compound; symmetry; system; theory; result
rhombohedral CaHf4S8; R-3m; -; r2SCAN+rVV10; density of states within about 0.4 eV of the Fermi energy 0.308 states/eV per atom
triclinic Ti2Sn2SSe7; P1; -; rVV10; density of states within about 0.4 eV of the Fermi energy 0.418 states/eV per atom
rhombohedral Au3CuSn3; R-3; -; DFT (PBEsol); "density of states within about 0.4 eV of the Fermi energy 0.338 states/eV per atom; largest normal-mode wavenumber at the simulation cell's Brillouin-zone center 163.1 cm^-1"
RhPdO2; R-3m; -; r2SCAN meta-GGA; density of states within about 0.4 eV of the Fermi energy 0.202 states/eV per atom
trigonal Zr2Ta3WC6; P-3m1; O_i⁰, 36-atom cell; HSE06 hybrid DFT; density of states within about 0.4 eV of the Fermi energy 0.232 states/eV per atom
tetragonal Rh4GaAl3; P4/mmm; Ru_Rh, 1 in 16; HSE06 hybrid DFT; density of states within about 0.4 eV of the Fermi energy 0.170 states/eV per atom
trigonal Ge3Si2C; P3m1; C_Ge⁰ (next to 3 Ge and 1 Si), 24-atom cell; DFT-LDA; density of states within about 0.4 eV of the Fermi energy 0.129 states/eV per atom
orthorhombic Sr2IrAuIn4; Amm2; V_Ir⁰, 32-atom cell; optB88-vdW; density of states within about 0.4 eV of the Fermi energy 0.480 states/eV per atom